Within r²SCAN, a N interstitial (N<sub>i</sub>) in AlN (aluminum nitride) (charge +1, Cs symmetry) is found to have a N–N bond length at the defect of 1.274 Å and a total magnetic moment (spin contribution) of 2 μ_B.
N incorporated on the O sublattice paired with N incorporated on the O sublattice (NO–NO) in baddeleyite-type hafnium oxide (charge +2, at a 3-fold site of O, C1 symmetry) was studied in HSE06 at r²SCAN's lattice (remark: the ground state's spin is unsure), where its N–N bond length at the defect equals 1.260 Å.
Within PBEsol at r²SCAN's lattice, interstitial N in BN in F-43m (charge -1, D2d symmetry) is found to have a N–N bond length at the defect of 1.311 Å.
A N-on-Si antisite (NSi) in β-silicon nitride (charge -3, C1 symmetry) was studied in r²SCAN (remark: further local modes may be missing), where its nitrogen–nitrogen bond distance (shortest in the defect centre) equals 1.481 Å and its total magnetic moment (spin contribution) equals 0 μ_B.
N incorporated on the O sublattice paired with N incorporated on the O sublattice (NO–NO) in HfZrO<sub>4</sub> (HZO) in Pc, monoclinic (polar orthorhombic phase, Hf and Zr in alternate (001) planes, charge +4, at a 4-fold site of O, C1 symmetry) was studied in PBEsol at r²SCAN's lattice, where its N–N bond length at the defect equals 1.133 Å.
Within r²SCAN+rVV10, an N atom (in N2; bonded to N, and to Ru of the surface) of reacted N2O (split into N2 (on Ru) and O (on Al and Ru)) on clean RuAl(110) slab (coverage 1.00 per nm²) (remark: other products may be lower) is found to have a d(N–N) of 1.11 Å, a N(adsorbate)-Ru(surface) bond distance of 1.96 Å and a vertical distance above the highest heavy atom of the adsorbate-free surface of 2.1 Å.